DFT results

## hydroxylated hexagonal La2O3(0001), with 10.0 OH per nm², band of the bend of OH bonded to three La (the 3rd highest in wavenumber of 3 such; 2 modes per cell) at the reacting site after the step O-HfCl3* + H2O → O-HfCl2(OH)* + HCl (earlier: HfCl4 binds at O-H and loses Cl as HCl), 1.2 nm² cell
rev-vdW-DF2 results
remark: not checked against measurements; one of several forms of this termination; the product may have lower forms; less sure, as it couples to atoms that were held
out-of-plane IR intensity per cell: 6.6 km/mol

## Si₀.₅Ge₀.₅(100)-(2×1) with the single dangling bond of every dimer atom passivated by H, band of the rock of CH3 bonded to N (the 2nd highest in wavenumber of 3 such; 3 modes per cell) at the reacting site after the step Si-H* + Hf(NMe2)4 → Si-Hf(NMe2)3* + HNMe2, cell covering 1.2 square nanometres
PBEsol results
remark: not checked against measurements; one random arrangement of the alloy; the product may have lower forms
out-of-plane IR intensity per cell: 4.8 km/mol

## amorphous InGaZnO₄ with 6.9 OH/nm², band of the antisymmetric W-F stretch of F bonded to W (one mode per cell) at the reacting site before the step O-H* + O-WF5* → (O)2WF4* + HF (earlier: WF6 binds at O-H and loses F as HF), cell covering 1.2 square nanometres
rev-vdW-DF2 results
remark: not checked against measurements; one small patch, and a learned potential made the glass
out-of-plane IR intensity per cell: 6.7 km/mol

## 4H-SiC(0001) surface with each topmost Si atom terminated by one OH group, band of the O-H stretch of hydrogen-bonded OH bonded to Hf and Si (the higher in wavenumber of 2 such; one mode per cell) at the reacting site after the step O-H* + Hf(NMe2)4 → O-Hf(NMe2)3* + HNMe2, cell covering 1.0 square nanometres
rev-vdW-DF2 results
remark: not checked against measurements; an idealized termination; the product may have lower forms
out-of-plane IR intensity per cell: 2.1 km/mol

## clean adatom-bearing Si(111)-2×2, band of the antisymmetric Si-Cl stretch of Cl bonded to Si (one mode per cell) at the reacting site after the step SiH2Cl2(g) → SiHCl2* + H* (at an adatom and the nearest rest atom (bare Si and bare Si)), cell covering 1.5 square nanometres
PBEsol results
remark: not checked against measurements; the product may have lower forms; rough, from few k-points
IIR per cell (in-plane, x + y): 100 km/mol

## β-Si₃N₄(0001) with NH₂ and NH coverages of 6.0 and 6.0 nm⁻², band of the twist of CH2 bonded to C and Ru (mixed with the rock of CH2 bonded to C and Ru; the lower in wavenumber of 2 such; one mode per cell) at the reacting site after the step Ru(dmbd)(CO)3 → Ru(dmbd)(CO)2* + CO (dmbd = 2,3-dimethylbutadiene), cell covering 1.5 square nanometres
PBEsol results
remark: not checked against measurements; the product may have lower forms
out-of-plane IR intensity per cell: 6.6 km/mol

## hydroxylated α-Al₂O₃(0001) (15.3 bridging OH/nm²), band of the bend of OH bonded to two Al (mixed with the bend of OH bonded to two Al and Ti; the 3rd highest in wavenumber of 3 such; 2 modes per cell) at the reacting site after the step O-SiMe3* + TiCl4 → O-TiCl3* + SiMe3Cl (earlier: SiMe3(NMe2) binds at O-H and loses NMe2 as HNMe2), cell covering 1.4 square nanometres
r²SCAN+rVV10 results
remark: not checked against measurements; the product may have lower forms; less sure, as it couples to atoms that were held
out-of-plane IR intensity per cell: 41 km/mol

## SiO₂(101) (α-cristobalite, 4.9 NH₂/nm²), band of the torsion of CH3 bonded to N (mixed with the Hf-N stretch of N bonded to two C and Hf; one mode per cell) at the reacting site after the step N-H* + Hf(NEtMe)4 → N-Hf(NEtMe)3* + HNEtMe, cell covering 1.6 square nanometres
PBEsol results
remark: not checked against measurements; one of several forms of this termination; the product may have lower forms; rough, from few k-points
IIR per cell (in-plane, x + y): 12 km/mol

## pristine Ru(0001), band of the C-O stretch of CO bonded to Ru (one mode per cell) at the reacting site after the step Ni(CO)4 → Ni(CO)3* + CO*, cell covering 1.0 square nanometres
rev-vdW-DF2 results
remark: not checked against measurements; the product may have lower forms
out-of-plane IR intensity per cell: 89 km/mol

## hydroxylated monoclinic ZrO2(-111), with 4.5 bridging OH per nm², band of the Hf-O stretch of OH bonded to Hf and Zr (mixed with the bend of OH bonded to Hf and Zr; Hf-O stretch of O bonded to Hf and two Zr; one mode per cell) at the reacting site after the step O-H* + HfCl4 → O-HfCl3* + HCl, 1.3 nm² cell
PBEsol results
remark: not checked against measurements; the product may have lower forms; less sure, as it couples to atoms that were held
out-of-plane IR intensity per cell: 0.0 km/mol

## bare Co(0001), band of the Co-S stretch of S bonded to C and three Co (mixed with the skeletal bend at S bonded to C and three Co; skeletal bend at Co bonded to 9 Co and S; the higher in wavenumber of 2 such; one mode per cell) at the reacting site after the step EtSH → SEt* + H* (EtSH dissociates at a bond to H), 0.8 nm² cell
r²SCAN+rVV10 results
remark: not checked against measurements; the product may have lower forms
out-of-plane IR intensity per cell: 0.0 km/mol

## pristine Ir(111), band of the rock of CH3 bonded to C (the 3rd highest in wavenumber of 3 such; 4 modes per cell) at the reacting site after the step ZnEt2 → ZnEt* + Et*, cell covering 1.0 square nanometres
rev-vdW-DF2 results
remark: not checked against measurements; the product may have lower forms
out-of-plane IR intensity per cell: 1.4 km/mol

## bare Mo(110), band of the wag of CH2 bonded to C and two Mo (mixed with the wag of CH2 bonded to C and three Mo; one mode per cell) at the reacting site after the step Et* → CH2=CH2* + H* (earlier: Et is adsorbed alone), 1.1 nm² cell
PBEsol results
remark: not checked against measurements; the product may have lower forms
out-of-plane IR intensity per cell: 3.1 km/mol

## hydroxylated monoclinic HfO2(-111), with 2.3 terminal OH and 2.3 bridging OH per nm², band of the antisymmetric S-O stretch of O bonded to Hf and S (one mode per cell) at the reacting site after the step OH* + MeSO3H → O3SMe* + H2O, 1.3 nm² cell
r²SCAN+rVV10 results
remark: not checked against measurements; the product may have lower forms
out-of-plane IR intensity per cell: 8.0 km/mol

## diamond(111) with 1 ML of H (one on each surface C atom), band of the symmetric N-C stretch of CH3 bonded to N (mixed with the motion of the slab's own bonds; 4 modes per cell) at the reacting site after the step C-H* + Hf(NMe2)4 → C-Hf(NMe2)3* + HNMe2, cell covering 0.9 square nanometres
PBEsol results
remark: not checked against measurements; the product may have lower forms; less sure, as it couples to atoms that were held; rough, from few k-points
IIR per cell (in-plane, x + y): 410 km/mol

## bare Al(111), band of the rock of CH3 bonded to Si (the higher in wavenumber of 2 such; one mode per cell) at the reacting site after the step SiMe3* → SiMe2* + Me* (earlier: SiMe3(NMe2) dissociates at its bond to NMe2), 1.1 nm² cell
rev-vdW-DF2 results
remark: not checked against measurements; the product may have lower forms
out-of-plane IR intensity per cell: 10 km/mol

## bare Rh(111), band of the skeletal bend at Ni bonded to three C and three Rh (mixed with the skeletal bend at C bonded to Ni and O; Rh-C stretch of C bonded to Ni, O and Rh; one mode per cell) at the reacting site after the step Ni(CO)4 → Ni(CO)3* + CO*, 1.0 nm² cell
PBEsol results
remark: not checked against measurements; the product may have lower forms
out-of-plane IR intensity per cell: 0.0 km/mol

## pristine Ni(111), band of the Mo-Cl stretch of Cl bonded to Mo (one mode per cell) at the reacting site after the step MoO2Cl2 → MoO2Cl* + Cl*, cell covering 0.8 square nanometres
rev-vdW-DF2 results
remark: not checked against measurements; the product may have lower forms
out-of-plane IR intensity per cell: 26 km/mol

## pristine W(110), band of the bend of CH bonded to two C and W (mixed with the C-C stretch of CH bonded to two C and W; bend of CH bonded to two C and two W; the 3rd highest in wavenumber of 7 such; one mode per cell) at the reacting site after the step aniline → NHPh* + H* (aniline dissociates at a bond to H), cell covering 1.1 square nanometres
r²SCAN+rVV10 results
remark: not checked against measurements; the product may have lower forms
out-of-plane IR intensity per cell: 0.1 km/mol

## hydrogen-terminated germanium (111) with one hydrogen atom on every surface atom, band of the bend of GeH bonded to three Ge (8 modes per cell) at the reacting site after the step Ge-H* + MoO2Cl2 → Ge-MoO2Cl* + HCl, cell covering 1.2 square nanometres
rev-vdW-DF2 results
remark: not checked against measurements; the product may have lower forms
out-of-plane IR intensity per cell: 0.3 km/mol

## bare (010) surface of β-Ga₂O₃, band of the antisymmetric deformation of CH3 bonded to N (4 modes per cell) at the reacting site after the step SiMe3(NMe2) → SiMe3* + NMe2*, cell covering 1.4 square nanometres
PBEsol results
remark: not checked against measurements; the product may have lower forms
out-of-plane IR intensity per cell: 8.3 km/mol

## bare Cu(111), band of the rock of CH3 bonded to C (mixed with the C-C stretch of CH3 bonded to C; one mode per cell) at the reacting site after the step EtSH → SEt* + H* (EtSH dissociates at a bond to H), 0.9 nm² cell
rev-vdW-DF2 results
remark: not checked against measurements; the product may have lower forms
out-of-plane IR intensity per cell: 2.5 km/mol